{"formula": "brookite TiO2(100) (Pbca, free-standing slab, 6 cation layers)", "case": "indexed on a 9.2 × 5.4 × 5.1 Å cell, with 1 × (O replaced by 2 Cl) on each face per 28 Å² cell", "xc": "one-shot HSE06 on r²SCAN+rVV10 orbitals and geometries", "remark": "not checked against measurements; these methods wrongly put other TiO2 phases below rutile", "energy relative to the bulk rutile (P42/mnm) phase and free HCl and H2O at 0 K [meV per cation]": 162.1, "energy of the crystal that it was cut from relative to the bulk rutile (P42/mnm) phase [meV per cation]": -42.7}